Formula & Case & Theory & Remark & Surface stress f along the 5.90 Å cell axis (f > 0 for tension) [N/m] & Diagonal component of the surface stress tensor perpendicular to the 5.90 Å lattice vector (tension taken as positive) [N/m] & Surface shear stress magnitude along the 5.90 Å cell vector [N/m] \\
\hline
6-cation-layer rutile (P42/mnm) TiO2(100) slab in vacuum & 2×2 cell of 54 Å² with 1 (O → 2 Cl) exchanges per face & r2SCAN+rVV10 & not checked against measurements & -0.19 & -1.33 & 0.07 \\